At the CCSD(T)//ωB97X-D3(BJ) level, the gas-phase dissociation AlMe2F → AlMeF + CH3 (remark: not checked against measurements) shows a bond dissociation energy at 0 K of 3.56 eV.
According to r2SCAN-D4//ωB97X-D3(BJ), the gas-phase dissociation Rh(SiH3)(CO) → Rh(SiH3) + CO (remark: not checked against measurements) has a bond dissociation energy at 0 K of 2.53 eV.
According to CCSD(T)//ωB97X-D3(BJ), CuCl → Cu + Cl (gas phase) (remark: not checked against measurements) has a bond dissociation energy at 0 K of 3.74 eV.
At the ωB97M-V//ωB97X-D3(BJ) level, the loss of NH3 from Pt(CO)3(NH3) to give Pt(CO)3 in the gas phase (remark: not checked against measurements) shows a bond dissociation energy at 0 K of 0.20 eV.
According to B2GP-PLYP-D3(BJ)//ωB97X-D3(BJ), the gas-phase dissociation InCl2(dmp) → InCl2 + dmp (dmp: 3-dimethylaminopropyl) (remark: not checked against measurements) has a bond dissociation energy at 0 K of 3.61 eV.
According to PBE0-D3(BJ)//ωB97X-D3(BJ), the gas-phase dissociation MoO2(NEt2) → MoO(NEt2) + O (remark: not checked against measurements) has a bond dissociation energy at 0 K of 6.41 eV.
According to CCSD(T)//ωB97X-D3(BJ), the gas-phase dissociation nBu → nPr + CH2 (parent molecule: butyl radical) (remark: not checked against measurements) has a bond dissociation energy at 0 K of 4.16 eV.
At the r2SCAN-D4//ωB97X-D3(BJ) level, the reaction CFClBr2(g) → CFBr2(g) + Cl(g) (remark: not checked against measurements) shows a bond dissociation energy at 0 K of 3.02 eV.
According to r2SCAN-D4//ωB97X-D3(BJ), the gas-phase dissociation EtCOOH → CH3CH2CO2 + H (parent molecule: propionic acid) (remark: not checked against measurements) has a bond dissociation energy at 0 K of 4.27 eV.
At the r2SCAN-D4//ωB97X-D3(BJ) level, the reaction PF2Cl(g) → PFCl(g) + F(g) (remark: not checked against measurements) shows a bond dissociation energy at 0 K of 5.21 eV.
According to r2SCAN-D4//ωB97X-D3(BJ), the loss of CF3 from Ga(CF3)3 to give Ga(CF3)2 in the gas phase (remark: not checked against measurements) has a bond dissociation energy at 0 K of 2.70 eV.
According to CCSD(T)//ωB97X-D3(BJ), the gas-phase dissociation SiMeCl → SiMe + Cl (remark: not checked against measurements) has a bond dissociation energy at 0 K of 4.50 eV.
According to PBE0-D3(BJ)//ωB97X-D3(BJ), the gas-phase dissociation GaCl3(OMe2) → GaCl3 + Me2O (remark: not checked against measurements) has a bond dissociation energy at 0 K of 0.99 eV.
According to B2GP-PLYP-D3(BJ)//ωB97X-D3(BJ), the gas-phase dissociation BHMeCl → BHCl + CH3 (remark: not checked against measurements) has a bond dissociation energy at 0 K of 4.42 eV.
At the r2SCAN-D4//ωB97X-D3(BJ) level, the loss of O2CH from Mg(O2CH)2 to give Mg(O2CH) in the gas phase (remark: not checked against measurements) shows a bond dissociation energy at 0 K of 5.27 eV.
According to PBE0-D3(BJ)//ωB97X-D3(BJ), the reaction SiFCl(g) → SiCl(g) + F(g) (remark: not checked against measurements) has a bond dissociation energy at 0 K of 6.13 eV.
At the r2SCAN-D4//ωB97X-D3(BJ) level, the gas-phase dissociation SiClBr3 → SiBr3 + Cl (remark: not checked against measurements) shows a bond dissociation energy at 0 K of 4.35 eV.
According to r2SCAN-D4//ωB97X-D3(BJ), the gas-phase dissociation GaH2(NEt2) → GaH(NEt2) + H (remark: not checked against measurements) has a bond dissociation energy at 0 K of 3.34 eV.
According to PBE0-D3(BJ)//ωB97X-D3(BJ), the gas-phase dissociation Si(OH)(OEt)3 → Si(OEt)3 + OH (remark: not checked against measurements) has a bond dissociation energy at 0 K of 5.64 eV.
At the PBE0-D3(BJ)//ωB97X-D3(BJ) level, the gas-phase dissociation GaH3(py) → GaH3 + pyridine (py: pyridine) (remark: not checked against measurements) shows a bond dissociation energy at 0 K of 0.96 eV.
According to CCSD(T)//ωB97X-D3(BJ), the reaction CF2BrI(g) → CF2Br(g) + I(g) (remark: not checked against measurements) has a bond dissociation energy at 0 K of 2.03 eV.
According to r2SCAN-D4//ωB97X-D3(BJ), the gas-phase dissociation Ta(NtBu)F3 → TaF3 + NtBu (remark: not checked against measurements) has a bond dissociation energy at 0 K of 5.93 eV.
According to PBE0-D3(BJ)//ωB97X-D3(BJ), the gas-phase dissociation NEtMe → C2H5 + NMe (parent molecule: ethylmethylaminyl radical) (remark: not checked against measurements) has a bond dissociation energy at 0 K of 3.04 eV.
At the B2GP-PLYP-D3(BJ)//ωB97X-D3(BJ) level, the gas-phase dissociation CF3CF2CHF2 → n-C3F7 + H (parent molecule: 1,1,1,2,2,3,3-heptafluoropropane) (remark: not checked against measurements) shows a bond dissociation energy at 0 K of 4.25 eV.
According to PBE0-D3(BJ)//ωB97X-D3(BJ), the gas-phase dissociation GeMe(NMe2) → GeMe + NMe2 (remark: not checked against measurements) has a bond dissociation energy at 0 K of 3.18 eV.
At the r2SCAN-D4//ωB97X-D3(BJ) level, the gas-phase dissociation SbOCl → SbO + Cl (remark: not checked against measurements) shows a bond dissociation energy at 0 K of 3.49 eV.
At the B2GP-PLYP-D3(BJ)//ωB97X-D3(BJ) level, the gas-phase dissociation YMeCl2 → YMeCl + Cl (remark: not checked against measurements) shows a bond dissociation energy at 0 K of 5.29 eV.
According to r2SCAN-D4//ωB97X-D3(BJ), the gas-phase dissociation SnMe2Cl2 → SnMeCl2 + CH3 (remark: not checked against measurements) has a bond dissociation energy at 0 K of 2.60 eV.
According to PBE0-D3(BJ)//ωB97X-D3(BJ), the gas-phase dissociation BMeF → BF + CH3 (remark: not checked against measurements) has a bond dissociation energy at 0 K of 2.40 eV.
At the B2GP-PLYP-D3(BJ)//ωB97X-D3(BJ) level, the gas-phase dissociation AlCl3(OH2) → AlCl2(OH2) + Cl (remark: not checked against measurements) shows a bond dissociation energy at 0 K of 5.20 eV.
According to r2SCAN-D4//ωB97X-D3(BJ), the gas-phase dissociation InEt2 → InEt + C2H5 (remark: not checked against measurements) has a bond dissociation energy at 0 K of 0.89 eV.
According to r2SCAN-D4//ωB97X-D3(BJ), the dissociation of gaseous B(OH2) into B and H2O (remark: not checked against measurements; the neutral has a lower form) has a bond dissociation energy at 0 K of 0.37 eV.